DFT (r2SCAN) predicts that Li2BaMgTe3 (C2/m) has a density of 3.99 g/cm^3, a decomposition energy ΔE_d (compound minus competing phases) of 43 meV atom⁻¹ and an E_coh of 3.34 eV per atom.
DFT (r2SCAN) predicts that Fe2ScGe (I4/mmm) has a density of 6.42 g/cm^3, a decomposition energy ΔE_d (compound minus competing phases) of 361 meV atom⁻¹, an E_coh of 4.40 eV per atom and a DOS(E_F) of 0.61 per eV per atom.
r2SCAN+U predicts that NiRbIO6 (P312) has a density of 4.44 g/cm^3 and a decomposition energy ΔE_d (compound minus competing phases) of 26 meV atom⁻¹.
DFT (r2SCAN) predicts that AuPdW4Ta2 (Pmma) has a density of 17.76 g/cm^3, a decomposition energy ΔE_d (compound minus competing phases) of 52 meV atom⁻¹, an E_coh of 7.04 eV per atom and a DOS(E_F) of 0.42 per eV per atom.
r2SCAN+rVV10 predicts that HfGaScSe4 (P2_1/m) has a density of 5.93 g/cm^3, a decomposition energy ΔE_d (compound minus competing phases) of 92 meV atom⁻¹ and an E_coh of 4.91 eV per atom.
optB86b-vdW gives InH2F5 (P-1) a density of 3.56 g/cm^3 and a decomposition energy ΔE_d (compound minus competing phases) of 33 meV atom⁻¹.
DFT (r2SCAN) gives Bi2Sn8HgIr7Rh2 (R-3m) a density of 12.38 g/cm^3, a decomposition energy ΔE_d (compound minus competing phases) of 38 meV atom⁻¹, an E_coh of 4.82 eV per atom and a DOS(E_F) of 0.39 per eV per atom.
DFT (r2SCAN) gives Ru3Pa (Pm-3m) a density of 13.71 g/cm^3, a decomposition energy ΔE_d (compound minus competing phases) of -10 meV atom⁻¹, an E_coh of 6.69 eV per atom and a DOS(E_F) of 1.01 per eV per atom.
r2SCAN+rVV10 predicts that NiZnP2S6 (P2_1/c) has a density of 3.24 g/cm^3, a decomposition energy ΔE_d (compound minus competing phases) of 37 meV atom⁻¹ and an E_coh of 3.66 eV per atom.
r2SCAN+rVV10 gives ZnRb4Te5 (Ibam) a density of 4.16 g/cm^3, a decomposition energy ΔE_d (compound minus competing phases) of 65 meV atom⁻¹ and an E_coh of 2.64 eV per atom.
DFT (r2SCAN) gives Ni7Co (P2_1/m) a density of 9.19 g/cm^3, a decomposition energy ΔE_d (compound minus competing phases) of 36 meV atom⁻¹, an E_coh of 4.63 eV per atom and a DOS(E_F) of 1.07 per eV per atom.
r2SCAN+rVV10 predicts that AuLi4 (I4/m) has a density of 4.73 g/cm^3, a decomposition energy ΔE_d (compound minus competing phases) of 7 meV atom⁻¹, an E_coh of 2.34 eV per atom and a DOS(E_F) of 0.34 per eV per atom.